## an O vacancy in amorphous In-Zn oxide (In:Zn = 5:1), mean over O sites bonded to 1 In + 3 Zn
r2SCAN results
remark: a learned potential made the glass; not checked against measurements
energy relative to the average O site (charge +2): -0.04 eV

## α-GaN, Na on the Ga site, most favourable atomic arrangement for each defect charge
HSE06 results
remark: not checked against measurements
relaxation volume (charge -1, Fermi level at the valence band top): 8.5 Å³
relaxation volume (charge -1, Fermi level at the conduction band bottom): 2.4 Å³
slope of the formation energy with tensile biaxial strain in the (001) plane (charge -1, Fermi level at the valence band top): -142 meV/%
slope of the formation energy with tensile strain under uniaxial stress along [100] (charge -1, Fermi level at the valence band top, minimum over orientations): -63 meV/%
slope of the formation energy with tensile strain under uniaxial stress along [100] (charge -1, Fermi level at the valence band top, maximum over orientations): -41 meV/%

## a-InGaZnO (In:Ga:Zn = 5:1:6), In atom (bonded to 6 O; to 5 O without the defect; 2.75 Å from the defect) at an O vacancy holding two H (charge +2; as one H on metal and a hydroxyl; the missing O was bonded to 1 In and 3 Zn; nearest metals Zn at 1.8 Å, In at 2.0 Å, Zn at 2.4 Å, Zn at 2.4 Å and In at 3.6 Å)
HSE06 on r2SCAN geometries results
remark: such values missed their lab check, which had only other elements; a learned potential made the glass; includes a lasting rearrangement of the glass
quadrupole coupling C_Q of ¹¹⁵In: 117 MHz

## antipolar Pbca phase of Hf₀.₅Zr₀.₅O₂ with Lu substituted on 6.25% of the cation sites and 1.56% of the O sites vacant for charge compensation, 0 GPa, Hf₁₅Zr₁₅Lu₂O₆₃ quasirandom supercell, single configuration
LDA results
remark: not checked against measurements
shortest edge of the pseudocubic cell: 4.979 Å
middle edge of the pseudocubic cell: 5.039 Å
longest edge of the pseudocubic cell: 5.199 Å